Compound; System; Theory; Remark; Shortest lattice parameter [Å]; Second-longest lattice constant [Å]; Longest unit-cell edge [Å]; Volume per formula unit [Å3]; Maximum deviation of the atoms from their ideal crystallographic positions [Å]
anatase TiO2 with 4 Al for Ti and 2 O vacancies in 12 formula units; lowest arrangement found, stress-free, space group C2/c; r²SCAN+rVV10; not checked against measurements; 3.484; 3.831; 9.928; 32.88; 1.23
anatase TiO2 with 1 Ca for Ti and 2 F for O in 8 formula units; lowest arrangement found, stress-free, space group P-42m; r²SCAN+rVV10; not checked against measurements; 3.782; 3.782; 10.314; 36.89; 0.74
brookite TiO2 with 1 Sr substituting for Ti and 1 O vacancy per 8 formula units; most stable configuration found, fully relaxed cell, P1 symmetry; r²SCAN+rVV10; "not checked against measurements; the brookite cell is partly reconstructed; the brookite cell's phonons weren't tested"; 5.281; 5.500; 9.601; 34.77; 1.23
anatase TiO2:V,N (1 V replacing Ti, 1 N replacing O, 8-formula-unit cell); lowest-energy arrangement identified, zero stress, space group Cm (No. 8); r²SCAN+rVV10; not checked against measurements; 3.756; 3.820; 9.422; 33.80; 0.28